Simulation summary

| Crystal | Case | Functional | Remark | BE(C 1s) relative to E$_{vac}$ of the surface prior to adsorption (single-line experimental calibration) [eV] |
|---|---|---|---|---|
| NH$_{2}$-functionalized α-cristobalite SiO$_{2}$(101) (4.9 groups/nm²) | C atom (in C9H24HfN3; bonded to 3 H and C; one of 3 alike) of the adsorbed product of the step N-H* + Hf(NEtMe)4 → N-Hf(NEtMe)3* + HNEtMe, coverage 0.61 per nm² | r2SCAN ΔSCF on r2SCAN+rVV10 geometries | its lab check passed, but had no case like this; one of several forms of this termination; the surface is metastable, as it has a lower form; the product may have lower forms | 289.00 |